transition-state theory on optB88-vdW//r2SCAN+rVV10 run on TiN(100) (clean surface), reaction LaCp3 → C15H14La* + H* (by C-H scission, on the surface's metal atoms; LaCp3 = tris(cyclopentadienyl)lanthanum) at a full inhibitor layer of aniline (bound by aniline → C6H6N* + ½ H2; 4.5 per nm²), less one molecule per cell,, 1.78 nm² cell, gas at 10 Pa (remark: not checked against measurements; other bonds change too; with estimated vibrations) finished: log10 of the backward rate constant (s⁻¹) at 250 °C = 12.7
transition-state theory on rev-vdW-DF2//r2SCAN+rVV10 run on bare ruthenium(0001), reaction C6H5S* + H2O → PhSH + OH* at a full inhibitor layer of benzenethiol (bound by PhSH → C6H5S* + ½ H2; 1.9 per nm²), 1.57 nm² cell, gas at 10 Pa (remark: r2SCAN+rVV10 missed its lab check on layers' densities and losses; the loss may only thin the layer) finished: log10(net TOF / s⁻¹) at 150 °C, without competing reactions = -34.3, log10(net TOF / s⁻¹) at 250 °C, without competing reactions = -26.2, log10(net TOF / s⁻¹) at 350 °C, without competing reactions = -20.8, log10(net TOF / s⁻¹) at 450 °C, without competing reactions = -16.9
transition-state theory on rev-vdW-DF2//r2SCAN+rVV10 run on bare tungsten(110), reaction Zr(NMe2)4 → Zr(NMe2)3* + NMe2* (Zr(NMe2)4 = tetrakis(dimethylamido)zirconium) at a full inhibitor layer of butanethiol (bound by BuSH → C4H9S* + ½ H2; 6.1 per nm²), 1.48 nm² cell, gas at 10 Pa (remark: not checked against measurements; a surface atom is drawn up, over an unknown barrier; from a constrained structure, not a true saddle; the final products' energy is unknown; with estimated vibrations) finished: log10(net TOF / s⁻¹) at 150 °C, without competing reactions = -105.6, log10(net TOF / s⁻¹) at 250 °C, without competing reactions = -86.7, log10(net TOF / s⁻¹) at 350 °C, without competing reactions = -73.8
transition-state theory on ωB97M-V//r2SCAN+rVV10 run on fluorine-functionalized amorphous HfO2 at a coverage of 6.7 F/nm², reaction [C4H9S]* + MoO2Cl2 → Cl* + [C4H9S]MoO2Cl at a full inhibitor layer of butanethiol (bound by BuSH + F* → C4H9S* + HF; 4.2 per nm²), less one molecule per cell,, 1.19 nm² cell, gas at 10 Pa (remark: not checked against measurements; from a constrained structure, not a true saddle; one patch of a glass that a learned potential made; other bonds change too; the slab has a lower form; the true top may be higher; with estimated vibrations) finished: log10 of the backward rate constant (s⁻¹) at 400 °C = 8.1
transition-state theory on r2SCAN+rVV10 run on bare copper(111), reaction AlHMe2 → AlHMe* + Me* (AlHMe2 = hydridodimethylaluminium) at a full inhibitor layer of butanethiol (bound by BuSH → C4H9S* + ½ H2; 6.1 per nm²), 1.48 nm² cell, gas at 10 Pa (remark: not checked against measurements; from a constrained structure, not a true saddle; the inhibitors move aside, over an unknown barrier; the top may be a constrained point on the way into the layer; with estimated vibrations) finished: log10 of the prefactor of the reaction from the adsorbed state in s⁻¹ at 250 °C = 12.1, lg(k/s⁻¹) for the reaction starting from the adsorbed state, 250 °C = -6.1
transition-state theory on r2SCAN+rVV10 run on amorphous Al2O3 with 7.2 OH per nm², reaction C4H10O3P* + H2O → BuPO3H2 + OH* at a full inhibitor layer of butylphosphonic acid (bound by BuPO3H2 + OH* → PC4H10O3* + H2O; 5.4 per nm²), 1.11 nm² cell, gas at 10 Pa (remark: this method missed its lab check on layers' densities and losses; an upper limit; one patch of a glass that a learned potential made; the reference surface relaxed to a lower form; the slab has a lower form) finished: Arrhenius activation energy for reaction from the adsorbed state (250 °C) = 0.91 eV, log10 of the prefactor of the reaction from the adsorbed state in s⁻¹ at 250 °C = 11.2, lg(k/s⁻¹) for the reaction starting from the adsorbed state, 250 °C = 2.5, log10 of the reactive sticking coefficient at 250 °C = -10.7
transition-state theory on rev-vdW-DF2//r2SCAN+rVV10 run on amorphous Si3N4 with 4.3 NH2 and 4.3 NH per nm², reaction N-H* + Ru(tmm)(CO)3 → N-Ru(CO)3(tmm·H)* (Ru(tmm)(CO)3 = tricarbonyl(trimethylenemethane)ruthenium) at a full inhibitor layer of pinacolborane (bound by HBpin + H* → BC6H12O2* + H2; 1.7 per nm²), less one molecule per cell,, 1.16 nm² cell, gas at 10 Pa (remark: not checked against measurements; its edge-sharing tetrahedra may be unusually reactive; one patch of a glass that a learned potential made; the product can fall back, so it assumes a further step that takes 1 s; the slab has a lower form; with estimated vibrations) finished: log10(net TOF / s⁻¹) at 150 °C, without competing reactions = -13.4, log10(net TOF / s⁻¹) at 250 °C, without competing reactions = -13.4, log10(net TOF / s⁻¹) at 350 °C, without competing reactions = -13.4
transition-state theory on rev-vdW-DF2//r2SCAN+rVV10 run on (101)-oriented α-cristobalite SiO2 capped with 4.9 OCH3 per nm² of surface, reaction MoCl5 → MoCl4* + Cl* (opening one of the surface's Si-O bonds), 1.63 nm² cell, gas at 10 Pa (remark: this method missed its lab check on sticking probabilities; a lower path may exist; the product can fall back, so it assumes a further step that takes 1 s; with estimated vibrations) finished: log10(net TOF / s⁻¹) at 150 °C, without competing reactions = -30.9, log10(net TOF / s⁻¹) at 250 °C, without competing reactions = -27.7, log10(net TOF / s⁻¹) at 350 °C, without competing reactions = -25.7, log10(net TOF / s⁻¹) at 450 °C, without competing reactions = -24.2
r2SCAN+rVV10 run on Si(100)-(2×1), with one H on each dimer atom, carrying the product of Ru(dmbd)(CO)3 → Ru(dmbd)(CO)2* + CO, reaction Ru(dmbd)(CO)2* + H2 → RuH(CO)2(dmbd·H)* (and then RuC8H12O2 leaves to the gas), 1.18 nm² cell (remark: not checked against measurements; an approximate top, which may be no true saddle) finished: activation energy Ea referenced to the adsorbed state = 1.36 eV, transition-state energy referenced to the reactants at infinite separation = 1.29 eV
transition-state theory on rev-vdW-DF2//r2SCAN+rVV10 (no better than guessing on published processes) run on bare cubic TaN(100), distorted versus amorphous SiO2 with 4.1 OH per nm², initial uptake of (benzene)(1,3-cyclohexadiene)ruthenium with no inhibitor, precursor at 10 Pa (remark: this method missed its lab check on sticking probabilities; first steps on ideal surfaces, not a film's selectivity; one patch of a glass that a learned potential made; the limits are for a further step that takes 1 s or no time; the slab has a lower form; this approach missed its lab check on selectivity; uptake on SiO2 may be too low; uptake on TaN(100) may be too high) finished: lower limit of log10 of the uptake rate on TaN(100) over that on SiO2 at 150 °C = 2.7, lower limit of log10 of the uptake rate on TaN(100) over that on SiO2 at 250 °C = 3.2, lower limit of log10 of the uptake rate on TaN(100) over that on SiO2 at 350 °C = 3.6, upper bound on log10(r_TaN(100)/r_SiO2) at 150 °C = 6.0, upper bound on log10(r_TaN(100)/r_SiO2) at 250 °C = 8.6, upper bound on log10(r_TaN(100)/r_SiO2) at 350 °C = 10.3
transition-state theory on rev-vdW-DF2//r2SCAN+rVV10 run on bare tantalum(110), reaction MoF6 → MoF4* + F* + F*, 1.23 nm² cell, gas at 10 Pa (remark: this method missed its lab check on sticking probabilities; a structure isn't fully relaxed; an upper limit; its electronic state is in doubt; no saddle was found; other bonds change too; the adsorbed molecule has a nearly broken bond) finished: log10(net TOF / s⁻¹) at 150 °C, without competing reactions = 4.2, log10(net TOF / s⁻¹) at 250 °C, without competing reactions = 4.2, log10(net TOF / s⁻¹) at 350 °C, without competing reactions = 4.2, log10(net TOF / s⁻¹) at 450 °C, without competing reactions = 4.1
ωB97M-V//r2SCAN+rVV10 run on H-terminated Si0.5Ge0.5(100)-(2×1) (one H per dimer atom), reaction B2H6 → B2H5* + H* (opening one of the surface's Si-Ge bonds), 1.22 nm² cell (remark: not checked against measurements; one random arrangement of the alloy) finished: ΔE, separated reactants → adsorbed products = -0.07 eV
transition-state theory on r2SCAN+rVV10 run on hexagonal-phase La2O3(0001) hydroxylated to 10.0 OH groups/nm², reaction O-H* + Ru(EtCp)2 → O-Ru(EtCp)* + EtCpH (Ru(EtCp)2 = bis(ethylcyclopentadienyl)ruthenium) at a full inhibitor layer of aniline (bound by aniline + OH* → C6H6N* + H2O; 3.3 per nm²), 1.20 nm² cell, gas at 10 Pa (remark: not checked against measurements; from a constrained structure, not a true saddle; the slab has a lower form; the surface has many forms, and lower ones may exist; with estimated vibrations) finished: log10 of the prefactor of the reaction from the adsorbed state in s⁻¹ at 250 °C = 12.8, lg(k/s⁻¹) for the reaction starting from the adsorbed state, 250 °C = -41.6
HSE06-D3(BJ)//r2SCAN+rVV10 run on H-terminated Ge(100)-(2×1), one H per surface dimer atom, reaction Ge-H* + HfCl4 → Ge-Cl* + HfHCl3, 1.28 nm² cell (remark: not checked against measurements) finished: ΔE, separated reactants → adsorbed products = 0.28 eV, overall energy change of reaction from isolated reactants to isolated products = 1.23 eV, reaction energy for desorption of the gaseous product = 0.95 eV
rev-vdW-DF2//r2SCAN+rVV10 run on wurtzite CoO(0001) with 5.7 bridging OH per nm² (a model of cobalt's native oxide), reaction Ru(tmm)(CO)3 → C7H5O3Ru* + H* (by C-H scission, and then H2O leaves to the gas; Ru(tmm)(CO)3 = tricarbonyl(trimethylenemethane)ruthenium) at a full inhibitor layer of butanethiol (bound by BuSH + OH* → C4H9S* + H2O; 5.7 per nm²), less one molecule per cell,, 1.40 nm² cell (remark: not checked against measurements; from a constrained structure, not a true saddle; the highest top is that of the by-product's leaving; the true top may be higher; this method nearly closes the oxide's gap) finished: transition-state energy referenced to the reactants at infinite separation = 3.01 eV, activation energy Ea referenced to the adsorbed state = 3.42 eV, energy of an earlier top, at which the bonds change (relative to the separated reactants) = 2.24 eV
transition-state theory on optB88-vdW//r2SCAN+rVV10 run on bare rhodium(111), reaction Ru(EtCp)2 → C14H17Ru* + H* (by C-H scission; Ru(EtCp)2 = bis(ethylcyclopentadienyl)ruthenium) at a full inhibitor layer of (dimethylamino)trimethylsilane (bound by SiMe3(NMe2) → SiC5H14N* + ½ H2; 2.0 per nm²), 0.99 nm² cell, gas at 10 Pa (remark: not checked against measurements; its electronic state is in doubt; r2SCAN+rVV10's magnetism here may be an artefact; with estimated vibrations) finished: log10 of the backward rate constant (s⁻¹) at 250 °C = 6.5, log10 of the reactive sticking coefficient at 250 °C = -3.3
transition-state theory on r2SCAN+rVV10 run on bare (001) face of TiSi2 in the C54 structure (Strukturbericht notation), reaction Si(nPr)(OMe)3 → C6H15O3Si* + H* (by C-H scission; Si(nPr)(OMe)3 = trimethoxy(propyl)silane), 1.57 nm² cell, gas at 10 Pa (remark: this method missed its lab check on sticking probabilities; a lower, reacted state exists; includes a rearrangement of the surface; the slab has a lower form) finished: Arrhenius activation energy for reaction from the adsorbed state (250 °C) = 1.12 eV, log10 of the prefactor of the reaction from the adsorbed state in s⁻¹ at 250 °C = 13.2, lg(k/s⁻¹) for the reaction starting from the adsorbed state, 250 °C = 2.4
rev-vdW-DF2//r2SCAN+rVV10 run on AlN(0001), with NH2 on three in four of the top Al atoms and NH3 on the rest, carrying the product of Ru(PhEt)(Et-chd) → Ru(PhEt)* + Et-chd, reaction Ru(PhEt)* + H2 → RuH(PhEt·H)*, 1.00 nm² cell (remark: not checked against measurements; a higher saddle may lie on the way; a lower path may exist; a structure isn't fully relaxed; includes a rearrangement of the surface; the polar slab has an unscreened field; the precursor's own reaction is doubtful) finished: activation energy Ea referenced to the adsorbed state = 0.95 eV